First-principles data

[GGA-PBEsol] SrLaAg2Ge2 [P-3m1, #164] (remark: without LO-TO splitting): top optical phonon = 184 cm-1
[GGA-PBEsol] InGaBAlP4 [Pm] (remark: without LO-TO splitting): top optical phonon = 625 cm-1
[GGA-PBEsol] Cu2CdGeTe4 [I-42m], +0.8% uniaxial strain along [001] (remark: without LO-TO splitting): top optical phonon = 220 cm-1
[HSE06] NbS [P-6m2, #187], +2% biaxial strain parallel to (10-10), zero out-of-plane strain (remark: without LO-TO splitting): top optical phonon = 348 cm-1
[HSE06] BaInCu2 [R3m] (remark: without LO-TO splitting): top optical phonon = 167 cm-1
[GGA-PBEsol] Sr4SbTe2Cl [I4/mmm, #139], +2.4% biaxial strain parallel to (100), zero out-of-plane strain (remark: without LO-TO splitting): top optical phonon = 141 cm-1
[r²SCAN] Zn3CoN [P4/mmm, #123], +2% strain along the [001] axis, no transverse cell relaxation (remark: without LO-TO splitting): top optical phonon = 650 cm-1
[GGA-PBEsol] IrRhZnAl [F-43m, #216] (remark: without LO-TO splitting): top optical phonon = 313 cm-1